Crystal & Symmetry & Case & Functional & Remark & Result \\
\hline
zircon (O4SiZr) & - & Sb_Zr, with the pure elements as reservoirs & HSE06 & a hybrid suits this metal reservoir poorly; not checked against measurements & formation energy with Fermi level in mid gap 8.74 eV; most stable charge with Fermi level in mid gap -1 e; formation energy with Fermi level at valence band top (charge +1) 5.83 eV; formation energy with Fermi level at valence band top (charge -1) 11.97 eV \\
IM2 (aqueous Si–O cleavage by OH⁻, Si(OH)3-OSi(OH)3 cluster model of SiO2) & - & 6 further explicit waters, etchant at 1 mol/L, associative path; at this point: adduct & ωB97M-V/SMD//B3LYP-D4 & - & Si-O Wiberg bond order (bond to the leaving group) 0.64; intrinsic atomic orbital charge on the central Si 1.86 e; intrinsic atomic orbital charge on the leaving O -1.03 e \\
periodic (110) heterostructure of alternating SrTiO3 and SrZrO3 perovskite layers & - & 1 and 1 cation planes in turn, stress-free, space group P21, pseudocubic axes a ≤ b, single domain at 0 K and fixed strain & GGA-PBEsol & the same calculation in r2SCAN+rVV10 missed its lab check; the cell is polar, so this may be a frozen ferroelectric's response; omits the quantum motion that keeps real SrTiO3 non-polar & permittivity between fields of ±1 MV/cm (normal to the layers) 64.6; polarization induced by 1 MV/cm (normal to the layers) 5.63 μC/cm²; energy density stored at 1 MV/cm (normal to the layers) 2.83 J/cm³ \\
Al2O3 on Si(001) & - & Al atom (bonded to 4 O at 1.67 to 1.83 Å; 1.6 Å into the amorphous Al2O3 from the interface) in a stack & HSE06 ΔSCF & atoms' shifts narrowly missed their lab check; one small model of the interface; the frozen core made Al's shifts 12% off in test molecules & core-level Al 2p binding-energy shift (relative to the mean line inside the amorphous Al2O3) -0.85 eV \\
amorphous Si2N2O & - & reaction Si-N + HF → Si-F + H-N of one molecule with one Si-N bond, at one 1.75 Å bond picked for a low transition state, with the attacked Si bonded to 4 N, and the leaving N to 3 Si at angles of 115° and 154° to the bond & PBE0-D3(BJ) on r2SCAN+rVV10 geometries & barely checked against measurements; a learned potential made the glass; probably about 0.2 eV too low, to judge by coupled cluster on molecules; the attacked bond doesn't fully break & transition-state energy (relative to the free gas and the empty glass) 0.10 eV; activation barrier (from the molecule's lowest state beside the bond) 0.39 eV \\
gas-phase abstraction Pt(acac)2 + OH → Pt(CH3C(O)CHC(CH2)O)(acac) + H2O & - & acac: acetylacetonate & transition-state theory with Eckart tunneling on PBE0-D3(BJ)//ωB97X-D3(BJ) & not checked against measurements & log10 of the rate constant in cm³ molecule⁻¹ s⁻¹ (100 °C, high-pressure limit) -10.4; log10 of the rate constant in cm³ molecule⁻¹ s⁻¹ (200 °C, high-pressure limit) -10.8; log10 of the rate constant in cm³ molecule⁻¹ s⁻¹ (300 °C, high-pressure limit) -11.0; log10 of the rate constant in cm³ molecule⁻¹ s⁻¹ (400 °C, high-pressure limit) -11.2 \\
dissociation of adsorbed Ti(CH2)(CH3) into adsorbed Ti(CH3) and CH2 on Si-terminated C49 TiSi2(021) (lattice parameters a < c < b) & - & - & rev-vdW-DF2 & this method puts whole depositions too far uphill & reaction energy (each species adsorbed separately) 0.02 eV \\
LaCl3(10-10) & - & reaction La* + NH3(g) → La(NH3)* at a top La atom (originally bonded to 8 Cl), 1.96 nm² cell & HSE06-D3(BJ)//r2SCAN+rVV10 & not checked against measurements & reaction energy of the ligand's uptake -1.22 eV \\
CuAu-I ordered As2GaIn & No. 115 & Si_Ga, In and Ga in alternate (001) planes (the real alloy is mostly random), charge +1, atom: Ga with 4 As at 2.47 to 2.53 Å, 4.1 Å from the defect & PBEsol ΔSCF on r2SCAN geometries & such values missed their lab check, which had only other elements; one k-point can split like atoms by about 0.3 eV & core-level Ga 2p binding-energy shift (relative to the perfect crystal) 0.25 eV \\
α-quartz SiO2 & P3221 & interstitial Fe, net spin 4 μB at charge 0 and 3 μB at charge -1 & r²SCAN & the spin is unsure & mass-weighted displacement ΔQ between the charge states (0/-1) 10.94 amu^½ Å; largest displacement of an atom between the charge states (0/-1) 1.48 Å \\
clean (0001) surface of ruthenium & - & reaction Hf(NMe2)4 → C8H23HfN4* + H* (by C-H scission; Hf(NMe2)4 = tetrakis(dimethylamido)hafnium) at a full inhibitor layer of butanoic acid (bound by nPrCOOH → C4H7O2* + ½ H2; 6.3 per nm²), less one molecule per cell,, 1.57 nm² cell & r2SCAN+rVV10 & - & reacting C-H distance at the transition state 2.21 Å; reacting H-Ru distance at the transition state 3.06 Å; reacting C-Ru distance at the transition state 3.76 Å \\
the gas-phase dissociative electron attachment e⁻ + RhF(CO)3 → RhF(CO)2⁻ + CO & - & - & ωB97M-V//ωB97X-D3(BJ) & not checked against measurements & thermochemical threshold energy at 0 K -0.67 eV \\